First-principles data

At the r2SCAN level, the Be6SiCl4F12(411) surface in I-43m, cubic shows a surface energy of 0.6 J/m2.
According to r2SCAN, the Zr6CN(11-24) surface in P-31c, trigonal has a work function of 3.1 eV.
According to HSE06, a neutral O vacancy in Ag3Be6O6(BO3) in P-62m, hexagonal has a change of the net moment by a vacancy of 0.00 μB.
At the r²SCAN+U level, Ca3Fe2Hf2SiO12 in I4_1/acd, tetragonal shows a magnetic moment of 0.0 μB/atom.
According to r2SCAN, the GdGa2(11-22) surface in P6/mmm, hexagonal has a work function of 3.9 eV.
According to r²SCAN+U+rVV10, nickel dinitrate in P3_221, trigonal has a density of 1.99 g/cm³ and an energy above competing phases of 76 meV/atom.
At the PBEsol level, LaI2Cl in Cmcm, orthorhombic (compare: mixture) shows a band gap in PBEsol of 2.44 eV.
At the r²SCAN+rVV10 level, ZnV2Si21O48 in C2, monoclinic shows a volume of 13 Å³/atom.
According to PBE0, Lu7YInAl7O24 in P-1, triclinic has a density of 8.06 g/cm³ and an energy above competing phases of 45 meV/atom.
At the r2SCAN level, the CaCu2Ga2(103) surface in I4/mmm, tetragonal shows a surface energy of 0.9 J/m2.
According to r2SCAN, Zr8In in I4/mmm has a magnetic moment of 0.0 μB/atom.
According to r²SCAN+rVV10, Ti2WO7 in P2_1/m, monoclinic has a density of 5.57 g/cm³, an energy above competing phases of 50 meV/atom and a cohesive energy of 6.73 eV/atom.
According to r2SCAN, the BeSi2C2(01-11) surface in P3m1, trigonal has a surface energy of 1.9 J/m2.
According to r2SCAN, TaSi2N4 in P63/mmc has a formation energy of -1.2 eV/atom.
At the r2SCAN level, Cs3BS3 in P2_1/c, monoclinic shows a density of 3.52 g/cm³, an energy above competing phases of -128 meV/atom and a cohesive energy of 3.69 eV/atom.
According to r2SCAN, Co31Pt9Cu6Ge2 in P3m1, trigonal has a volume of 12 Å³/atom.
According to r2SCAN, Sc4P3 in R-3m, rhombohedral has a bulk modulus of 76 GPa.
At the r2SCAN level, HfNb3N6 in P2_1/m, monoclinic shows a density of 8.78 g/cm³, a cohesive energy of 6.67 eV/atom and a states at Fermi level of 0.166 per eV per atom.
According to r²SCAN+rVV10, Ag2ZrCl6 in P4_2/mnm, tetragonal has a formation energy of -1.5 eV/atom.
At the r2SCAN level, NiIrO3 in R3c, rhombohedral shows a formation energy of -0.9 eV/atom.
According to r²SCAN+rVV10, the TiSn2O4(110) surface in P4_2/mbc, tetragonal has a surface energy of 0.4 J/m2.
At the PBEsol level, KNbTeO6 in Ima2, orthorhombic shows a magnetic moment of 0.0 μB/atom.
At the r2SCAN level, the SrCd3GeS6(100) surface in Cc, monoclinic shows a surface energy of 0.4 J/m2.
At the r²SCAN+rVV10 level, the (120) surface of Co2GeSe in Pmn21 shows a surface energy of 1.2 J/m2.